Simulation summary

Compound & Symmetry & System & Theory & Remark & Result \\
\hline
trinickel silicide & Pm-3m, #221 & Pd dissolved, chemical potentials bounded by the elemental phases or spontaneous vacancy formation, competing compounds not considered & optB86b-vdW on r²SCAN geometries & the same calculation in r2SCAN missed its lab check; this route is in doubt & activation energy for Ni-vacancy-mediated diffusion at equilibrium under Ni-rich conditions, referenced to the most stable site 2.49 eV; equilibrium activation energy for diffusion by the Ni vacancy mechanism, relative to its most stable site (Si-rich limit) 1.88 eV \\
nickel monoaluminide & Pm-3m, #221 & Be dissolved, chemical potentials bounded by the elemental phases or spontaneous vacancy formation, competing compounds not considered & RPBE on r²SCAN geometries & the same calculation in r2SCAN missed its lab check; this route is in doubt & activation energy for Ni-vacancy-mediated diffusion at equilibrium under Ni-rich conditions, referenced to the most stable site 5.06 eV; equilibrium activation energy for diffusion by the Al vacancy mechanism, relative to its most stable site (Ni-rich limit) 2.57 eV; equilibrium activation energy for diffusion by the Ni vacancy mechanism, relative to its most stable site (Al-rich limit) 2.17 eV; activation energy for Al-vacancy-mediated diffusion at equilibrium under Al-rich conditions, referenced to the most stable site 3.84 eV \\
nickel disilicide & Fm-3m, #225 & Mo dissolved, chemical potentials bounded by the elemental phases or spontaneous vacancy formation, competing compounds not considered & PBEsol on r²SCAN geometries & the same calculation in r2SCAN missed its lab check; this route is in doubt & activation energy for Ni-vacancy-mediated diffusion at equilibrium under Ni-rich conditions, referenced to the most stable site 6.94 eV; equilibrium activation energy for diffusion by the Ni vacancy mechanism, relative to its most stable site (Si-rich limit) 4.23 eV \\